Simulation summary

* MoHfSi4 [P4/mmm], (110) slab, 6.8 Å film: hybrid DFT (HSE06) density of states N(E) averaged over approximately E_F ± 0.2 eV 0.427 states/eV per atom
* Ga3NiCo2 [P4/mmm], (110) slab, 3.9 Å film: DFT (r2SCAN) density of states N(E) averaged over approximately E_F ± 0.2 eV 0.334 states/eV per atom, near-E_F spin polarization 12.44 %, maximum atom-resolved spin moment 1.746 μB
* Hf3VSe6Te2 [Pm], sheet, 2 layers: rVV10 density of states N(E) averaged over approximately E_F ± 0.2 eV 0.442 states/eV per atom, near-E_F spin polarization 74.60 %, maximum atom-resolved spin moment 1.440 μB
* Al3GaN3Sb [P3m1]: hybrid DFT (HSE06) density of states N(E) averaged over approximately E_F ± 0.2 eV 0.107 states/eV per atom
* Al3Cu4Ag [P3m1], (11-20) slab, 5.5 Å film: DFT (r2SCAN) (remark: doubtful: the k-mesh, or the interpolation on it, may be too coarse) density of states N(E) averaged over approximately E_F ± 0.2 eV 0.361 states/eV per atom
* Ir8Fe [I4/mmm], (110) slab, 11.4 Å film: hybrid DFT (HSE06) density of states N(E) averaged over approximately E_F ± 0.2 eV 0.663 states/eV per atom, near-E_F spin polarization -15.98 %, maximum atom-resolved spin moment 3.587 μB
* Sn3Pd3Mg2 [P6_3/mcm], (11-20) slab, 7.9 Å film: DFT (PBEsol) (remark: doubtful) density of states N(E) averaged over approximately E_F ± 0.2 eV 0.490 states/eV per atom
* BiSc2O2 [I4/mmm], (101) slab, 7.0 Å film: r2SCAN+D3(BJ)-ATM (remark: doubtful) density of states N(E) averaged over approximately E_F ± 0.2 eV 0.197 states/eV per atom
* Zn5Hf4Ca [P4/mmm]: DFT (PBEsol) density of states N(E) averaged over approximately E_F ± 0.2 eV 0.431 states/eV per atom, Hill shear modulus 46.42 GPa, E_VRH 120.4 GPa, C11 128.1 GPa, C12 84.73 GPa, C13 80.70 GPa
* Y2SnN [R-3m], (11-20) surface, 7.0 Å film: DFT (LDA) density of states N(E) averaged over approximately E_F ± 0.2 eV 0.609 states/eV per atom
* Ta3W5 [P4/mmm]: r2SCAN+SOC density of states N(E) averaged over approximately E_F ± 0.2 eV 0.446 states/eV per atom
* YPtSn [P-62m], (10-10) surface, 6.4 Å film: hybrid DFT (HSE06) (remark: doubtful) density of states N(E) averaged over approximately E_F ± 0.2 eV 0.494 states/eV per atom